Calculated properties

At the MACE-MPA-0 (machine-learned potential) level, CoPdNi (space group I4mm, No. 107) shows a polycrystalline shear modulus in the Voigt-Reuss-Hill approximation of 87.68 GPa, a Young's modulus (Voigt–Reuss–Hill average) of 227.3 GPa, an elastic constant C<sub>11</sub> of 313.7 GPa, an elastic constant C<sub>12</sub> of 88.88 GPa, an elastic constant C<sub>13</sub> of 152.0 GPa and an elastic constant C<sub>33</sub> of 260.5 GPa.

At the DFT (LDA) level, the (010) facet of CsPbBr<sub>3</sub> (space group Pnma, No. 62) (9.0 Å film) shows a CBM depth below vacuum of 3.03 eV.

At the DFT (PBE) level, HfWN2 (space group P-6) shows a ΔE<sub>f</sub> of -0.89 eV per atom.

According to hybrid DFT (HSE06), a two-dimensional structure of WMoSe<sub>4</sub> (remark: doubtful: the step to a band edge, which was taken from another method's bands, may not hold here) has an ionization energy of 5.39 eV.